First-principles data

Task: estimate the HSE06 on r2SCAN geometries result for an O atom (bonded to 2 In, 1 Ga and 1 Zn; 3.20 Å from the defect) at an O vacancy (charge 0; the missing O was bonded to 2 In and 1 Ga; nearest metals Ga at 1.6 Å, In at 1.8 Å, In at 2.4 Å, Ga at 3.4 Å and In at 3.6 Å) in amorphous InGaZnO4 of low density (4.75 g/cm³) (remark: such values missed their lab check; a learned potential made the glass).
Answer: ¹⁷O quadrupole coupling constant (C_Q) -3.12 MHz